exit-channel complex of the gas-phase Si(CH3)4 + BH3 → SiH(CH3)3 + BH2CH3 ligand exchange, multiplicity = 1 | PBE0-D3(BJ)//ωB97X-D3(BJ) (remark: not checked against measurements) | enthalpy at 298 K with respect to the infinitely separated reactants: -56.7 kJ mol⁻¹
amorphous InGaZnO4 with 6.9 OH/nm², HfCl4 adsorbed on a full inhibitor layer of butanethiol (bound by BuSH + OH* → C4H9S* + H2O; 5.2 per nm²), surface cell area 1.16 nm² | transition-state theory on r²SCAN+rVV10 (remark: not checked against measurements; one patch of a glass that a learned potential made; the slab has a lower form; with estimated vibrations) | log10(k_des/s⁻¹) for molecular desorption at 150 °C: 12.9
(0001)-oriented wurtzite Al0.67Sc0.33N between short-circuited vanadium-terminated VN(111) electrodes, interface with P oriented into the electrode, 8 cation planes in the film, ordered zigzag chains of minority cations, film's in-plane lattice imposed on NaCl-type VN, abrupt monodomain model | r²SCAN+rVV10 (remark: not checked against measurements; an electrode reconstructed) | distance between the film's outermost cation plane and the first electrode plane: 2.48 Å | buckling of the interfacial electrode plane: 0.48 Å | Q_Bader/A of the electrode's nearer half: -0.43 e/nm² | avg. Bader charge, outermost film N: -2.24 e | maximum vertical offset Δz of the film's N from its outermost cations (positive toward the electrode): -0.37 Å
BH2 adsorbed on Mo(110) precovered with 2.9 (CH3)3CN per nm², 1.75 nm² cell | rev-vdW-DF2 (remark: this method missed its lab check on clean surfaces; the clean surface's cell may differ in width) | ΔE_ads relative to the clean surface (positive = weaker adsorption): 0.09 eV
Li2AuIn intermetallic in F-43m, grain-boundary-free, perfectly rough surfaces (p = 0), orientationally averaged | RPBE + a Boltzmann size-effect model (remark: not checked against measurements; its bulk resistivity comes from a calculation that missed its lab check; the phonons aren't converged) | ρ(295 K) of a square wire, w = h = 5 nm: 32.2 micro-ohm cm | ρ(295 K) of a square wire, w = h = 10 nm: 22.0 micro-ohm cm | ρ(295 K) of a square wire, w = h = 20 nm: 16.9 micro-ohm cm | ρ(295 K) of a square wire, w = h = 50 nm: 14.0 micro-ohm cm
beta-Si3N4 in P63/m, Er on Si's site, charge -1 | HSE06 (remark: its small supercell probably lowers the symmetry) | erbium–nitrogen distance for the 2 closest nitrogen neighbors: 2.08 Å | force constant k of the Er–N stretch (2 nearest N atoms): 16.5 eV/Å² | distance between Er and its 3rd closest N neighbor: 2.08 Å | Er–N bond-stretching force constant k (3rd closest N atom): 15.7 eV/Å² | distance between Er and its 4th closest N neighbour: 2.10 Å | Er–N stretching force constant for the 4th nearest N atom: 14.6 eV/Å²
bare Ru(0001), reaction Hf(NMe2)4 → C8H23HfN4* + H* (by C-H scission; Hf(NMe2)4 = tetrakis(dimethylamido)hafnium) at a full inhibitor layer of methoxytrimethylsilane (bound by SiMe3(OMe) → SiC4H11O* + ½ H2; 2.5 per nm²), 1.57 nm² cell | r²SCAN+rVV10 | Bader charge on the reacting Ru atom in the transition state: 0.02 e | Bader charge on the reacting C atom in the transition state: 0.48 e | Bader charge on the reacting H atom in the transition state: -0.17 e
interstitial Ru in amorphous AlN, q = +3, average of the lowest-energy sites of the cells | r2SCAN (remark: a learned potential made the glass; charge or spin leaves the guest in some cells) | Bader charge of Ru: 0.60 e | total magnetization: 1 Bohr magnetons